When the (11-20) surface of MnFeTe2 (P-3m1) (4.1 Å film) is calculated with DFT (PBE), the surface formation energy is 0.3 J/m2.

We ran DFT (PBE) on a (110)-oriented surface of Li3Sb (Fm-3m, No. 225) (film thickness 13.9 Å) and found that its surface formation energy is 0.5 J/m2.

When a (0001)-oriented surface of α-quartz SiO2 (film thickness 5.5 Å) is calculated with SevenNet-l3i5 (machine-learned potential), the surface formation energy is 2.2 J/m2. Measurements on SiO2 (quartz, P3121) find a mean surface energy of 0.78 J/m² (powder).

When a (0001)-oriented surface of ilmenite MgTiO3 (film thickness 4.7 Å) is calculated with DFT (PBE), the surface formation energy is 1.7 J/m2.

We ran DFT (PBE) on the (010) surface of TiNbO4 (Cmmm) (10.1 Å film) (remark: doubtful: it includes the strain energy of another functional's geometry) and found that its surface formation energy is 0.5 J/m2.

We ran PET-MAD-S 1.6 (machine-learned potential) on a (11-20)-oriented surface of ScTlSe2 (R-3m, No. 166) (film thickness 7.8 Å) and found that its surface formation energy is 0.5 J/m2.

We ran vdW-DF-C09 on a (010)-oriented surface of TaNbO5 (Cm, No. 8) (film thickness 3.8 Å) (remark: doubtful: it includes the strain energy of another functional's geometry) and found that its surface formation energy is 0.8 J/m2.

We ran PW91 on a (110)-oriented surface of Ni2CuZn3 (P4/mmm, No. 123) (film thickness 7.6 Å) (remark: doubtful: it includes the strain energy of another functional's geometry) and found that its surface formation energy is 1.4 J/m2.